Simulation summary

Calculations on Sc3CuZn2CdSi2 (Amm2) with WC (remark: doubtful: it includes the strain energy of another functional's geometry) yield a mixing enthalpy with respect to P-62m Sc3CuZn3Si2 and P-62m Sc3CuCd3Si2 of 4.638 meV atom⁻¹.